Computed values

Crystal & System & Method & Remark & Result \\
\hline
gaseous HfCl3(NEt2) & name: trichloro(diethylamido)hafnium & ωB97X-D3(BJ) & - & Hirshfeld charge on the Hf atom 0.64 e; least positive Hirshfeld charge on one Cl atom -0.22 e; most positive Hirshfeld charge on one Cl atom -0.19 e; Hirshfeld charge on the diethylamido ligand -0.02 e \\
gaseous HfCl2(OtBu) & name: (tert-butoxo)dichlorohafnium & ωB97X-D3(BJ) & - & Hirshfeld charge on the Hf atom 0.58 e; Hirshfeld charge on each Cl atom -0.23 e; Hirshfeld charge on the tert-butoxo ligand -0.12 e; Hirshfeld spin population on the Hf atom 0.94; Hirshfeld spin population on each Cl atom 0.02; Hirshfeld spin population on the tert-butoxo ligand 0.02 \\
gaseous Hf(SiMe3)Cl3⁺ & doublet, cation of: trichloro(trimethylsilyl)hafnium & ωB97X-D3(BJ) & - & Hirshfeld charge on the Hf atom 0.72 e; Hirshfeld charge on the trimethylsilyl ligand 0.56 e; Hirshfeld charge on each Cl atom -0.10 e; Hirshfeld spin population on the Hf atom 0.44; Hirshfeld spin population on the trimethylsilyl ligand 0.55; Hirshfeld spin population on each Cl atom 0.00 \\
gaseous Hf(OMe)4(AsH3) & name: (arsine)tetramethoxohafnium & ωB97X-D3(BJ) & - & Hirshfeld charge on the Hf atom 0.77 e; least positive Hirshfeld charge on one methoxo ligand -0.24 e; most positive Hirshfeld charge on one methoxo ligand -0.22 e; Hirshfeld charge on the arsine ligand 0.16 e \\
gaseous HfCpCl2 & name: dichloro(cyclopentadienyl)hafnium & ωB97X-D3(BJ) & - & Hirshfeld charge on the Hf atom 0.46 e; Hirshfeld charge on the cyclopentadienyl ligand 0.01 e; Hirshfeld charge on each Cl atom -0.24 e; Hirshfeld spin population on the Hf atom 0.84; Hirshfeld spin population on the cyclopentadienyl ligand 0.13; Hirshfeld spin population on each Cl atom 0.01 \\
gaseous HfCl4(NMe3)⁺ & doublet, in loosely held pieces, cation of: tetrachloro(trimethylamine)hafnium & ωB97X-D3(BJ) & - & Hirshfeld charge on the Hf atom 0.67 e; least positive Hirshfeld charge on one Cl atom -0.15 e; most positive Hirshfeld charge on one Cl atom -0.11 e; Hirshfeld spin population on the Hf atom 0.00; Hirshfeld spin population on each Cl atom 0.00 \\
gaseous HfCp(OMe)3⁻ & doublet, anion of: (cyclopentadienyl)trimethoxohafnium & ωB97X-D3(BJ) & the ion is at best metastable & Hirshfeld charge on the Hf atom 0.53 e; Hirshfeld charge on the cyclopentadienyl ligand -0.40 e; least positive Hirshfeld charge on one methoxo ligand -0.39 e; most positive Hirshfeld charge on one methoxo ligand -0.36 e; Hirshfeld spin population on the Hf atom 0.71; Hirshfeld spin population on the cyclopentadienyl ligand 0.17 \\
gaseous HfCpF3 & name: (cyclopentadienyl)trifluorohafnium & ωB97X-D3(BJ) & - & Hirshfeld charge on the Hf atom 0.81 e; Hirshfeld charge on the cyclopentadienyl ligand 0.05 e; Hirshfeld charge on each F atom -0.28 e \\
gaseous HfI3⁺ & singlet, cation of: hafnium triiodide & ωB97X-D3(BJ) & - & Hirshfeld charge on the Hf atom 0.75 e; Hirshfeld charge on each I atom 0.08 e \\
gaseous HfCl4(CO) & name: carbonyltetrachlorohafnium & ωB97X-D3(BJ) & - & Hirshfeld charge on the Hf atom 0.59 e; Hirshfeld charge on each Cl atom -0.18 e; Hirshfeld charge on the carbonyl ligand 0.13 e \\
gaseous Hf(iPr)Cl3⁺ & doublet, cation of: trichloro(isopropyl)hafnium & ωB97X-D3(BJ) & - & Hirshfeld charge on the Hf atom 0.73 e; Hirshfeld charge on the isopropyl ligand 0.53 e; Hirshfeld charge on each Cl atom -0.09 e; Hirshfeld spin population on the Hf atom 0.18; Hirshfeld spin population on the isopropyl ligand 0.80; Hirshfeld spin population on each Cl atom 0.00 \\
gaseous HfF4(NH3) & name: amminetetrafluorohafnium & ωB97X-D3(BJ) & - & Hirshfeld charge on the Hf atom 0.90 e; Hirshfeld charge on each F atom -0.29 e; Hirshfeld charge on the ammine ligand 0.27 e \\